Simulation summary

[DFT (PBEsol)] orthorhombic Zr2Co2Sn (Cmmm), (110) surface plane, 7.4 Å thick layer: electron work function = 3.63 eV
[DFT (PBEsol)] cubic TaMnFeSn (F-43m), (110) surface plane, 8.6 Å thick layer (remark: doubtful): electron work function = 4.59 eV
[DFT-LDA] Fe2NiTe2, substitutional cobalt on the iron site (CoFe) in a sheet, substituted fraction x = 1/8: electron work function = 4.29 eV
[HSE06 hybrid DFT] VMoSi, (10-10) surface slab, slab thickness of about 12 Å, surface indexed in the ordered cell: electron work function = 4.60 eV
[HSE06 hybrid DFT] hexagonal Y2Rh3Si (P63/mmc), (10-10) surface plane, 4.7 Å thick layer: electron work function = 3.18 eV
[HISS] orthorhombic CaNi2P4 (Fddd), (010) surface plane, 11.5 Å thick layer: electron work function = 3.97 eV
[r2SCAN meta-GGA] Ti2CoPd (P4/mmm), (110) surface, 9.9 Å film (remark: doubtful): electron work function = 4.01 eV
[vdW-DF-cx] tetragonal Y4ScSe4 (I4/m), (110) surface plane, 12.3 Å thick layer: electron work function = 2.90 eV
[DFT-LDA] orthorhombic RuNi5Al6 (Cmmm), (010) surface plane, 18.4 Å thick layer: electron work function = 4.83 eV
[DFT (PBEsol)] YbCu2Si2, (100) surface slab, approx. thickness 8 Å, Au instead of the outermost Cu: electron work function = 4.38 eV
[DFT-LDA] BiTeS (C2/m), (110) surface, 12.3 Å film: electron work function = 4.61 eV
[MS-PBEl] rhombohedral Ag2Cu3 (R-3m), (0001) surface plane, 10.7 Å thick layer: electron work function = 4.36 eV
[DFT (PBEsol)] orthorhombic TiNb2Mo3 (Amm2), (010) surface plane, 4.6 Å thick layer: electron work function = 4.53 eV
[r2SCAN meta-GGA] tetragonal Ti3PdNi2 (P4/mmm), (101) surface plane, 10.8 Å thick layer: electron work function = 4.18 eV
[r2SCAN meta-GGA] hexagonal Mg2Ga (P63/mmc), (10-11) surface plane, 10.6 Å thick layer: electron work function = 3.88 eV
[DFT-LDA] tetragonal CaMgYZn (P4mm), (110) surface plane, 5.0 Å thick layer: electron work function = 3.19 eV
[r2SCAN+SOC] tetragonal NbV4Pt5 (P4/mmm), (101) surface plane, 10.7 Å thick layer: electron work function = 4.49 eV
[r2SCAN+SOC] monoclinic Ta5Mo (C2/m), (100) surface plane, 4.9 Å thick layer: electron work function = 3.75 eV
[DFT (PBEsol)] CaPtGa2, (010) film, about 10 Å thick, with Eu for the outermost Ca: electron work function = 2.75 eV
[HSE06 hybrid DFT] HfCoGe (Pnma), (100) surface, 12.8 Å film: electron work function = 4.75 eV
[r2SCAN meta-GGA] tetragonal Sc3BiTe2 (I4/mmm), (100) surface plane, 8.3 Å thick layer: electron work function = 3.56 eV
[EV93] Fe2Co3Pt4 (C2/m), (001) surface, 22.5 Å film: electron work function = 3.85 eV
[HSE06 hybrid DFT] Ta2Se, neutral tantalum vacancy defect (VTa) (13-fold site) in a sheet, 54 atoms/cell (remark: doubtful): electron work function = 3.83 eV
[DFT (PBEsol)] Sc2RhGeSi (C2/m), (010) surface, 8.0 Å film: electron work function = 4.13 eV